When LuScSe2 in P-6m2 (2 + 2 superlattice) is calculated with DFT-PBEsol, the E_f is -1.68 eV atom⁻¹.

We ran r2SCAN+SOC on TiNb2 in Cmcm, no. 63 (remark: doubtful: it includes the strain energy of another functional's geometry) and found that its E_f is 0.05 eV atom⁻¹.

We ran DFT-r2SCAN on PdPtNi6 in P-6m2, no. 187 (1/1 superlattice) and found that its E_f is -0.01 eV atom⁻¹.

When ordered CuSi0.5Ge0.5AsS in R3m, no. 160 (1/1 superlattice) is calculated with DFT-r2SCAN, the E_f is -0.32 eV atom⁻¹.